Simulation summary

crystal, space group, case, functional, remark, result
InSb3STe5, Cm, "nanosheet, 2 ML", r²SCAN+D4, doubtful, conduction band minimum below the vacuum level 4.71 eV
Ta2MoCo, P4/mmm, -, r²SCAN, -, volume per atom 15.4 Å³/atom